[PBEsol] Rh2PdZn3 [No. 123], +1% biaxial strain in the (100) plane (remark: without LO-TO splitting): top optical phonon = 228 cm-1
[HSE06] RaNiBr6 [No. 166] (remark: without LO-TO splitting): top optical phonon = 284 cm-1